Calculated properties

crystal	symmetry	system	theory	remark	result
bare monoclinic HfO2(-111)	-	reaction WF5* → WF4* + F* (further dissociation; following WF6 → WF5* + F*; the grafted W is bonded to two O of the surface), 1.31 nm² cell	HSE06-D3(BJ)//r²SCAN+rVV10	not checked against measurements; the saddle may be that of another motion	activation barrier 0.24 eV; reverse barrier 1.06 eV; overall barrier (largest rise from any state to a later one) 0.24 eV
Al(CH3CH(CH2)CH3)3Cl* ⟶ Al(CH3CH(CH2)CH3)2Cl* + CH3CH(CH2)CH3* over Al-terminated D023-ZrAl3(110)	-	-	rev-vdW-DF2	this method missed its lab check; the barrier may be too low, as DFT didn't follow the whole path	activation barrier from the adsorbed reactant 0.41 eV
F⁻-containing aqueous H2O2 oxidation of the Si-C bond of Si(OSiH3)2(OH)-CH3 (cluster model of a low-k dielectric organosilicate)	-	3 further explicit waters, etchant at 1 mol/L, its parts already together, multistep oxidation	ωB97M-V/SMD//B3LYP-D4	this method missed its lab check; the change with temperature is unreliable; probably too high, as this functional overestimates saddles with a long O-O bond	Gibbs energy barrier at 80 °C (largest rise from the reactants or any minimum reached first) 175.0 kJ/mol; log10 of the Eyring rate per bond in s⁻¹ (80 °C, 1 mol/L of preassociated etchant) -13.0
abstraction reaction SnCl2 + CH3 → SnCl + CH3Cl in the gas phase	-	-	PBE0-D3(BJ)//ωB97X-D3(BJ)	-	reaction enthalpy at 298 K 46.6 kJ/mol
individual Co atom on an uncovered InAs(110) substrate	-	-	DFT-PBEsol	the same calculation in r2SCAN+rVV10 missed its lab check on barriers; a lower site was missed; the adatom is metastable, as it's lower once it enters or rearranges the surface; it may sink or react before it hops; it lies within the top layers, so is no ordinary adatom	hopping diffusion barrier in the easiest direction 0.324 eV
bare anatase TiO2(101)	-	O atom (in C3H7O; bonded to C, and to Ti of the surface) of the adsorbed product of the step Ti(OiPr)4 → Ti(OiPr)3* + OiPr*, coverage 0.86 per nm²	PBEsol ΔSCF on r²SCAN+rVV10 geometries	not checked against measurements; the product may have lower forms	core-level O 1s binding-energy shift (relative to O bonded to C and Ti in gaseous Ti(OiPr)4) 0.03 eV
surface reaction Ru(acac)3(ads) → Ru(acac)2(ads) + acac(ads) on Ru(0001) at an initial Zn coverage of 15.7 nm⁻²	-	1.59 nm² cell, acac: acetylacetonate	optB88-vdW//rev-vdW-DF2	the same calculation in rev-vdW-DF2 missed its lab check on clean surfaces' barriers; DFT didn't follow the whole path; it binds differently on the clean surface; the clean surface's value is doubtful	energy of the transition state less that on the clean surface, both relative to the gas 2.68 eV
step in which adsorbed Hf(NH2)Cl and adsorbed H react to give adsorbed Hf(NH2) and adsorbed HCl on Hf/N-terminated HfN(100)	-	-	r²SCAN+rVV10//rev-vdW-DF2	the same calculation in rev-vdW-DF2 missed its lab check; the saddle is only one stage's, and another may be higher; freeing the products takes more than this barrier; DFT didn't follow the whole path; a reactant or product has no intact minimum	activation barrier from the separately adsorbed reactants 4.07 eV
monoclinic (P21/c) HfO2 with Ba on 6.25% of the cation sites and compensating vacancies on 3.12% of the O sites	-	clamped to the polar phase's (001) plane at -2% biaxial strain, in its own lowest orientation, one quasi-random Hf30Ba2O62 cell	r²SCAN+rVV10	the monoclinic phase is strongly distorted	volume per cation site 34.37 Å³; mean in-plane stress (positive if tensile) -6.8 GPa
c-CCCH2CHCHCHCHCH/Rh(100)	-	-	rev-vdW-DF2	-	shortest bond from adsorbate C to surface Rh 2.04 Å; longest C-C bond length within the adsorbate 1.53 Å
homogeneous gas reaction in which WH2F4 and SiH4 swap ligands to yield WH3F3 and SiH3F	-	-	ωB97X-D3(BJ)	a structure keeps a stray imaginary mode	activation entropy at 298 K and 1 bar (from separated reactants, singlet path) -142.4 J/(mol K); zero-point contribution to the activation enthalpy (from separated reactants, singlet path) 6.6 kJ/mol
gallium nitride	-	Cd_Ga–Cd_Ga pair, net spin 1 μB at charge -1 and 0 μB at charge -2	DFT-r2SCAN	the pair isn't bound at some charges; such values missed their lab check	emission width at 0 K (electron capture at charge -1) 0.33 eV; emission width at 0 K (hole capture at charge -2) 0.30 eV
α-cristobalite SiO2(101) surface with 4.9 single silanol groups per nm²	-	band of the O-H stretch of hydrogen-bonded OH bonded to Si (one mode per cell) at the reacting site after the step O-HfCl3* + H2O2 → O-HfCl2(OOH)* + HCl (earlier: HfCl4 binds at O-H and loses Cl as HCl), 1.6 nm² cell	rev-vdW-DF2	such values missed their lab check in r2SCAN+rVV10; the product may have lower forms	harmonic wavenumber 3400 cm-1
a-HfO2 on a-In3GaZn2O8	-	O atom (bonded to 1 Zn at 1.94 Å and 2 Hf at 2.03 to 2.15 Å; 0.1 Å into the amorphous HfO2 from the interface) in a stack	PBEsol ΔSCF on HSE06 geometries	atoms' shifts narrowly missed their lab check; one small model of the interface	core-level O 1s binding-energy shift (relative to the mean line inside the amorphous HfO2) -0.02 eV; initial-state part of the O 1s shift (relative to the mean line inside the amorphous HfO2) 0.10 eV; final-state (screening) part of the O 1s shift (relative to the mean line inside the amorphous HfO2) -0.12 eV
thermal ALD of CoSi2 on Co/Si-terminated CoSi2(110) from CoCp(CO)2, then SiH2I2	-	doses: 10 Pa for 2 s then 100 Pa for 10 s, with 5 s purges	a mean-field microkinetic model on rev-vdW-DF2 (worse than guessing on published processes)	this model missed its lab check; the precursor already loosens a ligand as it lands; the model has no sink for the precursor's carbon, so any that stays limits growth; no growth of CoSi2, with solid C favoured; that may be false, as this functional puts deposition too far uphill; not yet steady	net Co growth per cycle (100 °C) 0.0063 atoms/nm²; net Si growth per cycle (100 °C) 0.013 atoms/nm²
reaction of [Sn(C2O4)(OH)2(H2O)2] with C2H2O4 in water to give [Sn(C2O4)2(H2O)2] and 2 H2O	-	ligand, in any protonation state: oxalate	PBE0-D3(BJ)/SMD//B3LYP-D4 with 12 explicit outer waters	not checked against measurements, and ωB97M-V/SMD's mean absolute error on binding constants is 2.5 log units	log10 of the equilibrium constant at 25 °C 5.3
am-InGaZnO4	-	O atom (neighbours Zn at 1.96 Å (which has 5 O), In at 2.12 Å (4 O), In at 2.16 Å (5 O), In at 2.36 Å (7 O); 3.14 Å from the defect) at an O vacancy holding one H (charge 0; as H on metal; the missing O was bonded to 2 In and 1 Zn; nearest metals In at 2.0 Å, In at 2.0 Å, Zn at 2.2 Å, Ga at 2.9 Å and Ga at 3.0 Å)	DFT-r2SCAN	a learned potential made the glass; it may ionize in a larger cell; this form is never the stable one in HSE06	net s spin on the atom (in its PAW sphere) 0.008 electrons; net p spin on the atom (in its PAW sphere) 0.060 electrons
initially adsorbate-free TiN(100) slab with Cl added at an areal density of 8.4 nm⁻²	-	recoil ejection of TiCl from the surface, kick along the outward normal to the group TiCl as a whole, which has 5 Ti-N bonds to the surface and whose Ti lies 2.21 Å below the highest atom, 0.71 nm² cell at 0 K	RPBE on r²SCAN geometries	not checked against measurements	frozen-atom removal energy (to take neutral TiCl far away with every atom frozen) 6.81 eV
hexagonal La2O3(0001) with no adsorbed species	-	reaction La* + 3 HCl(g) + 2 CO(g) → La vacancy holding 3 H + LaCl3(CO)2(g) at a top La atom (originally bonded to 6 O), 1.20 nm² cell	HSE06-D3(BJ)//r²SCAN+rVV10	not checked against measurements; the last uptake includes an O atom's return to its site	overall reaction energy per atom removed -1.89 eV
aluminum nitride	-	Ge_Al–Ge_Al pair, charge -1, spin 1/2, about Cs symmetry, nucleus: Ge with 3 N at 2.02 to 2.04 Å, part of the defect, 2.81 Å from the atom with the most spin	DFT-HSE06	this charge is never the stable one; the isotropic part lacks core polarization	isotropic ⁷³Ge hyperfine coupling a -97.8 MHz; axial ⁷³Ge hyperfine coupling b (A∥ = a + 2b) -4.50 MHz
amorphous In-Ga-Zn-O (In:Ga:Zn = 1:3:6)	-	O atom (neighbours Ga at 1.82 Å (which has 4 O), Zn at 1.98 Å (4 O), In at 2.06 Å (4 O)), defect-free, quenched sample 7	HSE06 ΔSCF on r²SCAN geometries	not checked against measurements; a learned potential made the glass	core-level O 1s binding-energy shift (relative to its element's mean in the defect-free film) 0.24 eV
TiSi2O6 in non-crystalline form	-	reaction Si-O + H2O → Si-OH + H-O of one molecule with one Si-O bond, at one 1.64 Å bond picked for a low product, with the attacked Si bonded to 4 O, and the leaving O to 1 Si and 1 Ti at an angle of 140° to the bond	r²SCAN+rVV10	barely checked against measurements; a learned potential made the glass; other bonds change too; probably about 0.2 eV too low, to judge by coupled cluster on molecules; the search is unsure in glasses with a metal; includes the molecule's move from another atom, where it may react more easily	activation barrier (from the molecule's lowest state beside the bond) 1.16 eV
iridium monosilicide	Pnma	Mn_i diffusion, axes b < a < c	RPBE on r²SCAN geometries	not checked against measurements	migration barrier (along [010]) 1.62 eV; migration barrier (within the (100) plane) 1.62 eV; migration barrier (in all three dimensions) 1.81 eV; solution energy at the highest saddle (against bulk Mn) 3.00 eV
fluorinated bixbyite-type Y2O3(111) with 3.1 F atoms/nm² in bridge sites	-	F atom (in C5HF6O2; bonded to C; 1.6 Å above the adsorbate-free surface's top heavy atom; one of 2 alike) of reacted hexafluoroacetylacetone (enol) (split into C5HF6O2 (on Y) and H (on O)), coverage 0.52 per nm²	r²SCAN ΔSCF on r²SCAN+rVV10 geometries	its lab check passed, but had no case like this; other products may be lower	core-level F 1s binding energy (from the vacuum level of the adsorbate-free surface, calibrated to one measured line) 693.58 eV